diffusion of the pair of substitutional S and a vacancy on Ni sites along the Σ9 (221)[1-10] symmetric tilt grain boundary in CsCl-type NiAl | RPBE (remark: not checked against measurements) | segregation energy referenced to the identical defect in bulk NiAl (negative values favor segregation) -1.20 eV